orthorhombic NbPS [Immm], (001) slab, 6.0 Å film by optB88-vdW → theoretical VBM–CBM gap 0.00 eV [lab value: bulk NbPS (Immm): band gap = 0 eV (a metal, no gap)]
orthorhombic FeAlF5 [Immm], (100) slab, 3.6 Å film by PBEsol → mean NN distance 1.797 Å, film thickness (nucleus to nucleus) 2.339 Å, minimum nearest-neighbour distance 1.687 Å
rhombohedral ordered LiTa0.5Nb0.5O3 [R3], neutral Li vacancy (site 2 of 2), 40-atom cell, from the pure elements by PBEsol → formation energy 5.16 eV
Mo4SeS3Te4, neutral Mo vacancy (next to 3 S and 3 Te) in a sheet, 36-atom cell by PBEsol (remark: doubtful: the moment doesn't fit the electron count, so bands are partly filled on this k-mesh) → total spin moment per cell 1.396 Bohr magnetons, largest single-site spin moment (m_max) 0.071 Bohr magnetons
Si3H, neutral Si vacancy (site 3 of 3) in a sheet, 32-atom cell by RPBE → theoretical energy gap between occupied and unoccupied states 0.000 eV
ScInN2 [P4/mmm], (110) surface, 6.8 Å film by WC → WF 3.86 eV
tetragonal MgSnSe2 [P4/mmm] by revTPSS (remark: doubtful: the cell and its end members may not have kept one structure) → SnSe–MgSe mixing energy (Fm-3m endmembers as reference) 82.88 meV atom⁻¹
trigonal ordered Al0.5In0.5CuO2 [P-3m1], (11-20) slab, 7.8 Å film by PET-MAD-S 1.6 (machine-learned potential) → surface energy γ 0.95 J/m²
orthorhombic ScVAl2 [Pmmm], (110) slab, 9.1 Å film by RPBE (remark: doubtful: it includes the strain energy of another functional's geometry) → surface energy γ 1.23 J/m²
Ni20B6Sn3 [Fm-3m], neutral B vacancy, 29-atom cell by PBEsol (remark: doubtful) → total spin moment per cell 0.003 Bohr magnetons, largest single-site spin moment (m_max) 0.000 Bohr magnetons
diamond (carbon) by PBE → theoretical direct gap E_g,dir 5.594 eV [lab value: smallest direct gap = 7.3 eV (diamond, Γ25'v to Γ15c)]
hexagonal ordered GaTe0.5Se0.5 [P63mc] by optB88-vdW (remark: doubtful: it includes the strain energy of another functional's geometry) → formation energy per atom -0.43 eV per atom
orthorhombic ordered SnS1.5Se0.5 [Imm2], (110) slab, 15.7 Å film by PBEsol → theoretical VBM–CBM gap 0.52 eV
Ge2SbBiS5 [P3m1], sheet, 1 layer by LDA (remark: doubtful) → EA 5.14 eV
tetragonal RuIrCo3 [I4mm], (110) slab, 5.5 Å film by r²SCAN → magnetization M 1.28 Bohr magnetons per atom
hexagonal germanium [P63/mmc], (0001) slab, 17.4 Å film by r²SCAN+SOC → DOS within ~0.2 eV of E_F 0.362 states/eV per atom
rutile HfO2 [P42/mnm], (001) surface, 6.4 Å film by HSE06@PBE → theoretical VBM–CBM gap 5.79 eV [lab value: bulk HfO2 (phase not stated): band gap = 5.5 eV (approximate)]
orthorhombic Sc3BiO4Se2 [Amm2] by r²SCAN (remark: doubtful: it includes the strain energy of another functional's geometry) → formation energy per atom -2.61 eV per atom
monoclinic ordered InP0.5As0.5 [Cm] by PBE → volume per atom 27.8 A^3/atom
YNi2B2C [I4/mmm], neutral Ni vacancy, 30-atom cell by PBEsol → DOS within ~0.4 eV of E_F 0.379 states/eV per atom
α-platinum dioxide [P-3m1], 2D sheet, 2 layers by PET-OMat-S+D3(BJ) (machine-learned potential) → cleavage energy 0.48 J/m²
orthorhombic ordered Hg0.25Mg0.625Zn0.125S0.5Se0.5 [Imm2] by MACE-MPA-0 (machine-learned potential) → volume per atom 25.8 A^3/atom
rhombohedral ordered In0.5Ga0.5S [R3m], 2D sheet, 3 layers by r²SCAN+D3(BJ) → theoretical direct gap E_g,dir 1.539 eV
orthorhombic CsLaCdN2 [Cmc21] by PET-MAD-S 1.6 (machine-learned potential) → lowest ω_opt(Γ) (< 0 if imaginary) 41.76 1/cm